Fe₃Co₂Ni₇ [Amm2, No. 38], uniaxial [001] strain of +2%
functional: GGA-PBEsol
density of states within about 0.4 eV of the Fermi level: 0.831 states/eV per atom
spin polarisation near the Fermi level: -50.79 %
largest spin moment on one atom: 2.757 μB
energy relative to the unstrained cell: 3.383 meV/atom
uniaxial stress, positive in tension: 5.192 GPa

HfTa₃O₈ [Pmmm, No. 47]
functional: optB88-vdW
density of states within about 0.4 eV of the Fermi level: 0.388 states/eV per atom

CdNi₃O₄ [C2/m, No. 12], applied [100]–[001] shear of +1.5%
functional: GGA-PBE
density of states within about 0.4 eV of the Fermi level: 0.199 states/eV per atom
largest spin moment on one atom: 1.550 μB

AgCuAu2Sn2 [Cmcm], +2.4% biaxial strain in the (001) plane
functional: r²SCAN
density of states within about 0.4 eV of the Fermi level: 0.324 states/eV per atom
mean in-plane stress, positive in tension: 2.613 GPa

MnFe₆Co [P4/mmm, No. 123], P4/mmm ordering, 0% unlike pairs
functional: GGA-PBE
density of states within about 0.4 eV of the Fermi level: 0.937 states/eV per atom
spin polarisation near the Fermi level: 23.84 %
largest spin moment on one atom: 2.340 μB

Ta₃NbAl₈ [P3m1, No. 156]
functional: LAK
density of states within about 0.4 eV of the Fermi level: 0.527 states/eV per atom

Ru2WVO8 [Cmmm], on the lattice of Hf2WVO8
functional: r²SCAN
density of states within about 0.4 eV of the Fermi level: 0.428 states/eV per atom
spin polarisation near the Fermi level: -66.24 %
largest spin moment on one atom: 1.605 μB

Mn2AsCl [P4mm]
functional: vdW-DF-cx
remark: doubtful: it relaxed to a cell whose proportions differ from the given one's by over 8%
density of states within about 0.4 eV of the Fermi level: 0.274 states/eV per atom
largest spin moment on one atom: 3.795 μB

CsMn2P2 [I4/mmm], no spin
functional: r²SCAN
density of states within about 0.4 eV of the Fermi level: 1.304 states/eV per atom

Sr₂NbRuO₆ [I4/m, No. 87]
functional: RPBE
remark: doubtful
density of states within about 0.4 eV of the Fermi level: 0.289 states/eV per atom
spin polarisation near the Fermi level: -64.05 %

Ti₂W₂AlC₃ [P3m1, No. 156], +1.5% biaxial (0001) strain at constant perpendicular cell length
functional: SCAN
density of states within about 0.4 eV of the Fermi level: 0.286 states/eV per atom

GaSb [Pa3̄, No. 205]
functional: rev-vdW-DF2
density of states within about 0.4 eV of the Fermi level: 0.201 states/eV per atom
energy relative to the P4/nmm structure: -181.1 meV/atom

W₂Sn₂SSe₇ [P3m1, No. 156]
functional: GGA-PBE
density of states within about 0.4 eV of the Fermi level: 0.246 states/eV per atom

Sn₂Si₄C₃Ge₃ [Cm, No. 8], (010) biaxial strain, ε = -2.4%
functional: GGA-PBEsol
density of states within about 0.4 eV of the Fermi level: 0.107 states/eV per atom
energy relative to the unstrained cell: 15.07 meV/atom
mean in-plane stress, positive in tension: -6.157 GPa

L10 PtMn, applied [100]–[001] shear of +3%
functional: GGA-PBEsol
density of states within about 0.4 eV of the Fermi level: 0.525 states/eV per atom
largest spin moment on one atom: 3.545 μB
experiment: unstrained PtMn (P4/mmm): ordered moment 4.3 μB (for Mn, atomically ordered)

Ca₂V₂O₅ [Pbam, No. 55], under uniaxial strain of +2.4% in the [100] direction, other dimensions fixed
functional: GGA-PBE
remark: not the ground state
density of states within about 0.4 eV of the Fermi level: 0.509 states/eV per atom
spin polarisation near the Fermi level: 70.15 %
largest spin moment on one atom: 1.646 μB
energy relative to the unstrained cell: 3.054 meV/atom
uniaxial stress, positive in tension: 3.460 GPa

Pb₃VO₅ [I4/mcm, No. 140]
functional: GGA-PBEsol
remark: doubtful
density of states within about 0.4 eV of the Fermi level: 0.225 states/eV per atom

CuO [P4/nmm, No. 129]
functional: optB88-vdW
density of states within about 0.4 eV of the Fermi level: 0.505 states/eV per atom

TaNb₂N₃ [P2₁/m, No. 11], under uniaxial strain of +2% in the [001] direction, other dimensions fixed
functional: r²SCAN
density of states within about 0.4 eV of the Fermi level: 0.412 states/eV per atom
energy relative to the unstrained cell: 4.808 meV/atom
uniaxial stress, positive in tension: 6.726 GPa

CuFeV₂O₇ [C2, No. 5], (010) biaxial strain, ε = +0.8%
functional: GGA-PBEsol
density of states within about 0.4 eV of the Fermi level: 0.464 states/eV per atom
spin polarisation near the Fermi level: -55.11 %
largest spin moment on one atom: 3.783 μB
energy relative to the unstrained cell: 0.398 meV/atom
mean in-plane stress, positive in tension: 1.059 GPa

CsCl-type MnHg
functional: AM05
density of states within about 0.4 eV of the Fermi level: 0.585 states/eV per atom
largest spin moment on one atom: 3.593 μB
experiment: ordered moment 3.7 μB (powder, for Mn, neutron diffraction)

In₄YSb₃N₈ [P3m1, No. 156]
functional: GGA-PBEsol
density of states within about 0.4 eV of the Fermi level: 0.162 states/eV per atom

CoNiSi4 [R-3m]
functional: optB88-vdW
density of states within about 0.4 eV of the Fermi level: 0.207 states/eV per atom

Ta₂Si₄C₃Ge₃ [P3m1, No. 156]
functional: optB88-vdW
density of states within about 0.4 eV of the Fermi level: 0.371 states/eV per atom

Ni3B [Pnma], +2.4% uniaxial strain along [010]
functional: r²SCAN
density of states within about 0.4 eV of the Fermi level: 0.830 states/eV per atom
energy relative to the unstrained cell: 3.383 meV/atom
uniaxial stress, positive in tension: 4.822 GPa

Li₂TaO₂ [C2/m, No. 12]
functional: GGA-PBEsol
density of states within about 0.4 eV of the Fermi level: 0.171 states/eV per atom

Cu2SSe [P3m1]
functional: GGA-PBEsol
density of states within about 0.4 eV of the Fermi level: 0.337 states/eV per atom

Hf₃Al₃C₅ [P6₃/mmc, No. 194], (0001) biaxial strain, ε = -0.5%
functional: GGA-PBEsol
density of states within about 0.4 eV of the Fermi level: 0.082 states/eV per atom
energy relative to the unstrained cell: 0.968 meV/atom
mean in-plane stress, positive in tension: -2.647 GPa

Sn₅Se₆Te₄ [P3m1, No. 156]
functional: GGA-PBE
density of states within about 0.4 eV of the Fermi level: 0.356 states/eV per atom

CdCo₆Ge₆ [P6/mmm, No. 191]
functional: GGA-PBE
density of states within about 0.4 eV of the Fermi level: 0.628 states/eV per atom
shear modulus (Hill average): 65.18 GPa
Young's modulus (Hill average): 171.7 GPa
elastic constant C11: 263.2 GPa
elastic constant C12: 96.59 GPa
elastic constant C13: 82.12 GPa

Ta₂NbCo₉ [P3̄m1, No. 164], (101̄0) biaxial strain, ε = +2%
functional: optB88-vdW
density of states within about 0.4 eV of the Fermi level: 1.054 states/eV per atom

W₆ZnSiSe₆ [P6̄, No. 174], under uniaxial strain of +2.25% in the [0001] direction, other dimensions fixed
functional: DFT-LDA
density of states within about 0.4 eV of the Fermi level: 0.323 states/eV per atom